GW (G₀W₀@PBE) run on potassium aluminate (P63/mmc) finished: theoretical lowest direct band-gap energy E_dir = 7.169 eV